Computed values

YWN<sub>3</sub> in #11 / HSE06 / calculated band gap: 2.40 eV
BiAuS<sub>2</sub> in #1 / HSE06 / calculated band gap: 1.35 eV
Ba<sub>2</sub>NdMoO<sub>6</sub> in #2 / HSE06 (remark: 4f levels left out) / calculated band gap: 1.26 eV
Cs<sub>3</sub>PaU<sub>2</sub>O<sub>9</sub> in #164 / r²SCAN / calculated band gap: 1.70 eV